Si on Hf's site next to Si on Hf's site in HfZrO4 in Pc (polar orthorhombic phase, Hf and Zr in alternate (001) planes, charge +1, spin 1/2, about C1 symmetry, nucleus: Si with 5 O at 1.68 to 1.81 Å, part of the defect, 1.81 Å from the atom with the most spin) was studied in r²SCAN on HSE06 geometries (remark: a lower, rearranged state exists; the isotropic part lacks core polarization), where its A_iso(²⁹Si) equals 30.1 MHz and its axial spin-dipolar term b of the ²⁹Si A-tensor (A∥ = a_iso + 2b) equals -0.34 MHz.
GB diffusion of Pd in the Σ5 (310)[001] symmetric tilt GB of fcc Cu was studied in r2SCAN meta-GGA (remark: this method missed its lab check), where its segregation energy from the energetically most favorable site in bulk copper (negative if exothermic) equals -0.47 eV.
Within r²SCAN+rVV10, a gain peak (mostly the antisymmetric C-H stretch of CH3 bonded to O) in the infrared difference spectrum (after less before, reacting groups only, field normal to the surface, 20 cm-1 line width) of the step Si-H* + Hf(MeCp)2Me(OMe) → Si-Hf(MeCp)2(OMe)* + CH4 on H–Si(100)(2×1) with one Si–H bond per dimer atom (slab model with a cell area of 1.2 nm²) (remark: the product may have lower forms) is found to have an ω_harm of 3037 cm⁻¹.
Within rev-vdW-DF2, the band of the umbrella of CH3 bonded to N (mixed with the antisymmetric deformation of CH3 bonded to Si; 2 modes per cell) at the reacting site after the step SiMe3(NMe2) → SiMe3* + NMe2* on clean InAs(110) (slab model with a cell area of 1.6 nm²) (remark: not checked against measurements; the product may have lower forms) is found to have an infrared intensity per cell for polarization perpendicular to the surface of 5.1 km/mol.
Within PBEsol on r²SCAN geometries, Ru migration by the vacancy mechanism in NiAl in Pm-3m (starting from Ru on Al's site and a vacancy of Al, whose lowest pair has Ru moved to Ni's site) (remark: not checked against measurements; a lower, disordered structure isn't counted; an upper bound; activation energies built on it missed their lab check) is found to have a 3D migration barrier of 2.12 eV and an E_saddle,max (solute hops) − E_min (solute–vacancy pair) of 1.15 eV.
O-site N near the a-HfO2/a-InGaZn4O7 interface (at a depth of 0.8 Å in amorphous InGaZn4O7 from interface 2, with 1 Hf, 1 In and 2 Zn nearest neighbors) was studied in HSE06 hybrid DFT (remark: one site in one model; a metastable level; the glass itself may hold the carrier; this method missed its lab check), where its E − E_V of amorphous InGaZn4O7 for the vertical 0 → -1 transition equals 2.78 eV, its ionic relaxation energy in charge state -1 after a vertical transition from charge state 0 equals 1.25 eV, its E − E_V of amorphous InGaZn4O7 for the vertical -1 → 0 transition equals 0.48 eV, its ionic relaxation energy in charge state 0 after a vertical transition from charge state -1 equals 1.04 eV and its 1D configuration coordinate offset ΔQ, charge states 0/-1 equals 4.5 amu^½ Å.
Within r2SCAN meta-GGA, a V_O–Cl complex near the o-Hf0.5Zr0.5O2(100)/a-Al2O3 interface (z = 0.0 Å into amorphous Al2O3, with z = 0 at interface 1) (remark: one site in one model; not checked against measurements) is found to have a binding energy of Cl relative to a free Cl atom (positive if bound), charge state +1 before and after binding of 3.03 eV, a binding energy of Cl relative to a free Cl atom (positive if bound), charge state 0 before and after binding of 2.36 eV, a binding energy of Cl relative to a free Cl atom (positive if bound), charge state -1 before and after binding of 2.55 eV and a binding energy (positive if bound) relative to a free Cl atom (Fermi level at the CBM of orthorhombic Hf0.5Zr0.5O2) of 2.50 eV.
An O atom (bonded to C; one of 2 alike) of intact adsorbed Co(CO)3(NO) on Ir(111)-(2×2) with 0.25 ML of O in fcc sites (adsorbed at an areal density of 0.98/nm²) was studied in RPBE ΔSCF on r²SCAN+rVV10 geometries (remark: its lab check passed, but had no case like this; partly dissociated, with a bond stretched by over 18%; at best metastable, as a reacted form is lower), where its O 1s core-level binding energy relative to E_F (calibrated against one experimental peak) equals 532.46 eV.
Within r2SCAN meta-GGA, phosphorus-site germanium (Ge_P) in gallium phosphide (charge state -1) (remark: such values missed their lab check, which had only other elements; one k-point can split like atoms by about 0.3 eV) is found to have a Ga 2p binding-energy shift from the defect-free crystal in the initial-state approximation (average of 4 atoms 2.4 Å from the defect center) of -0.76 eV and a P 2p binding-energy shift from the defect-free crystal in the initial-state approximation (average of 12 atoms 3.9 Å from the defect center) of -0.33 eV.
Within DD-r²SCAN, oxygen-site nitrogen (N_O) in hafnon (hafnium silicate) (total magnetization (μB): 1 for q = 0, 0 for q = -1) (remark: such barriers missed their lab check, and real ones can be far lower) is found to have a ΔE_b for h⁺ capture (Marcus), initial charge state -1 of 0.87 eV.
Within r²SCAN+rVV10 on rescaled r²SCAN geometries, iodine at an interstitial site (I_i) in molybdenum in Im-3m (energetically most favorable site, I–Mo coordination number 9, host Mo moved off regular sites, I supplied by HI releasing H2) (remark: not checked against measurements; the small cell strains the interstitial, raising its energy) is found to have a heat of solution without zero-point correction of 10.99 eV and a heat of solution with the ZPE correction calculated in r2SCAN of 11.02 eV.
The Te knock-on in antimony(III) telluride (tetradymite-type host, struck atom bonded to 3 Sb, 140-atom supercell, 0 K, lattice from r2SCAN+rVV10, kick about 3° from [11-20], 42° from a neighbour bond, straight-line path 0.2 Å from the Te atom 4.3 Å ahead, one MD trajectory after a 8.29 eV recoil) was studied in HSE06 on r²SCAN geometries (remark: not checked against measurements), where its trajectory's peak potential energy above that of the defect-free crystal equals 5.61 eV.
Within PW6B95-D3(BJ)//ωB97X-D3(BJ), the reactant-side complex (gas-phase oxidative addition, NiCl2 + SiHCl3 → NiH(SiCl3)Cl2) (S = 1) (remark: not checked against measurements) is found to have a H − H(separated reactants) at 298 K of -31.7 kJ mol⁻¹.
Within PBEsol ΔSCF on r²SCAN+rVV10 geometries, a C atom (bonded to H and 2 C; one of 2 alike) of intact adsorbed thiophene on bare Ge(100), with buckled dimers (p(2×2)) (coverage 0.78 per nm²) (remark: its lab check passed, but had no case like this; less sure, as electrons probably drifted into a level that the hole pulls down) is found to have an E_B(C 1s) (adsorbate-free surface E_vac = 0, calibrated to one experimental line) of 289.03 eV.
Within r²SCAN on HSE06 geometries, the yttrium–fluorine complex (Y_Hf–F_O) in ferroelectric orthorhombic hafnia (charge +1, spin 1/2, on the O site with 3 Hf at a mean 2.10 Å, about C1 symmetry, nucleus: O with 3 Hf at 2.04 to 2.28 Å, 2.39 Å from the atom with the most spin) (remark: the electron may be partly the host's own) is found to have a ¹⁷O nuclear quadrupole coupling e²Qq/h of -4.11 MHz and a Voronoi spin population of the atom of 0.267 electrons.
Within r²SCAN on r²SCAN+rVV10 geometries, the reaction Si-C + CH3OH → Si-OCH3 + H-C of one molecule with one Si-C bond in SiCO glass without hydrogen (carbon content 9 at.%, represented by Si42C10O64) (at one 1.97 Å Si–C bond picked for a low product, with the attacked Si bonded to 3 O and 1 C, and the leaving C to 4 Si at 100°, 110° and 111° to the bond) (remark: the same calculation in r2SCAN+rVV10 missed its lab check on reaction energies; the glass is a bond-switching model) is found to have an E(product) − E(empty glass) − E(free molecule) of -2.51 eV.
Within TASK on r²SCAN geometries, GaAlAs2:Si (P-4m2, [Si] = 3.4×10²⁰ cm⁻³, 1.56% of As sites) (ordered alloy, periodically repeated neutral dopants, lattice constants fixed at the undoped r2SCAN values, no SOC) (remark: not checked against measurements) is found to have a free holes per dopant of 1.
Within HSE06 hybrid DFT, the indium–calcium complex (In_Ga–Ca_Ga) in monoclinic gallium(III) oxide (charge +1, spin 1, on the Ga site with 6 O at a mean 2.00 Å and the Ga site with 6 O at a mean 2.00 Å, about C1 symmetry, nucleus: Ga with 4 O at 1.80 to 1.90 Å, 3.88 Å from the atom with the most spin) is found to have a ⁶⁹Ga quadrupolar coupling constant C_Q of 34.3 MHz, a η_Q of 0.34, a Voronoi spin population of the atom of -0.005 electrons, a PAW-sphere s spin population of the atom of -0.004 electrons, an atomic p spin population ρ_p (PAW sphere) of -0.009 electrons and an atomic d spin population ρ_d (PAW sphere) of 0.006 electrons.
Within transition-state theory on HSE06-D3(BJ)//r²SCAN+rVV10 with a ωB97M-V cluster correction, the reaction O-SiMe2Cl* + NH3 → O-SiMe2(NH2)* + HCl (co-reactant's ligand exchange; following O-H* + SiMe2Cl2 → O-SiMe2Cl* + HCl; the grafted Si is bonded to one O of the surface) on (101) face of α-cristobalite (SiO2) bearing 4.9 single silanols (≡Si–OH) per square nanometre (computational cell spanning 1.63 nm^2) (remark: r2SCAN+rVV10 missed its lab check on barriers; a higher saddle may lie on the way; the products lie above the transition state) is found to have a log_10 k(300 °C) for barrier crossing by the adsorbed reactant (k in s⁻¹) of 3.5 and a log_10 k(400 °C) for barrier crossing by the adsorbed reactant (k in s⁻¹) of 4.7.
Within r2SCAN meta-GGA, N at a vacancy trap on the Si sublattice of nickel disilicide in Fm-3m (N coordination: 3 Si + 1 Ni) (remark: rough, from a coarse k-mesh) is found to have an Ω_rel of 1.2 Å^3.
Ca on Al's site next to Ca on Al's site in wurtzite AlN in P63mc (in its lowest form at each charge) was studied in HSE06 hybrid DFT (remark: the spin is unsure; not checked against measurements), where its (+1/0) defect level above the top of the valence band equals 0.60 eV, its pressure coefficient of ε(+1/0) − E_V equals -1 meV/GPa and its pressure coefficient of the (+1/0) transition level relative to the conduction band, as depth below the CBM equals 45 meV/GPa.
Within HSE06 on r²SCAN geometries, zinc oxide in P63mc (wurtzite-type, under isotropic tension) (remark: on a coarse k-mesh that may miss the band edges) is found to have a band gap at the r2SCAN maximum stress of 1.77 eV.
the reactant complex of the gas-phase abstraction Rh(MeCp)(chd) + CH3 → Rh(cyclo[C(CH2)CHCHCHCH])(chd) + CH4 (doublet; chd: 1,3-cyclohexadiene) was studied in PW6B95-D3(BJ)//ωB97X-D3(BJ) (remark: not checked against measurements), where its H − H(separated reactants) at 298 K equals -3.3 kJ mol⁻¹.
Within B3LYP-D4/C-PCM, the second intermediate on the aqueous HF + H3O⁺ pathway for breaking the Si-N bond of the SiF3-NHBH2 cluster representing SiBN (3 further explicit waters, etchant at 1 mol/L, its parts already together, associative path; at this point: adduct) is found to have a Si–N distance to the leaving group of 2.007 angstrom.